Computed values

RPBE gives a single Pt adatom on a pseudomorphic Ru monolayer on Pt(111) (remark: not checked against measurements; the added element's arrangement is assumed) an Ea for hopping along the fast-diffusion direction of 0.449 eV.

r²SCAN+rVV10 gives Ti/Al(111) (single adatom, 1.5% biaxial tensile strain) (remark: not checked against measurements) an Ea for hopping along the fast-diffusion direction of 0.168 eV and an exchange-mechanism migration barrier of the adatom at the surface of 0.730 eV.

r²SCAN+rVV10 predicts that a Ni adatom on Hf(0001) (remark: this method missed its lab check on barriers; the program warned about an electronic state; the slab's magnetism may be an artefact) has an Ea for hopping along the fast-diffusion direction of 0.212 eV.

HSE06//r²SCAN+rVV10 gives a single Mn adatom on monolayer 1T-ZrS2 (remark: the same calculation in r2SCAN+rVV10 missed its lab check on barriers; the program warned about an electronic state; may depend on the cell and k-mesh) an Ea for hopping along the fast-diffusion direction of 0.595 eV.

r²SCAN+rVV10 predicts that an adsorbed N monomer on the clean (0001) surface of beta-Si3N4 (remark: this method missed its lab check on barriers; the search for paths was incomplete; a lower site may have been missed; it may sink or react before it hops; the surface is metastable, as it has a lower form) has an Ea for hopping along the fast-diffusion direction of 2.168 eV.

HSE06//r²SCAN+rVV10 gives a single Ni adatom on bare GaAs(110) (remark: the same calculation in r2SCAN+rVV10 missed its lab check on barriers; the adatom is metastable, as it's lower once it enters or rearranges the surface; it may sink or react before it hops) an Ea for hopping along the fast-diffusion direction of 0.447 eV.

RPBE gives a Ni adatom on Pd(111) (remark: the same calculation in r2SCAN+rVV10 missed its lab check on barriers; the slab's magnetism may be an artefact) an Ea for hopping along the fast-diffusion direction of 0.134 eV.

rev-vdW-DF2 gives Ir/1T-HfS2 monolayer (single adatom) (remark: the same calculation in r2SCAN+rVV10 missed its lab check on barriers) an Ea for hopping along the fast-diffusion direction of 0.466 eV.

r²SCAN+rVV10 predicts that an Ir adatom on Zn(0001) (remark: this method missed its lab check on barriers; the adatom is metastable, as it's lower once it enters or rearranges the surface; the adatom is partly embedded, or the surface buckles under it) has an Ea for hopping along the fast-diffusion direction of 0.780 eV.

r²SCAN+rVV10 gives a Cr adatom on Ni(111) (remark: this method missed its lab check on barriers) an Ea for hopping along the fast-diffusion direction of 0.045 eV.

DFT (PBEsol) gives a Ge adatom on W(211) (remark: the same calculation in r2SCAN+rVV10 missed its lab check on barriers) an Ea for hopping along the fast-diffusion direction of 0.467 eV and a hopping diffusion barrier along the second easiest direction of 1.594 eV.

rev-vdW-DF2 predicts that one Ru adatom on monolayer WSe2 stretched biaxially by 1.5% (remark: the same calculation in r2SCAN+rVV10 missed its lab check on barriers) has an Ea for hopping along the fast-diffusion direction of 1.083 eV.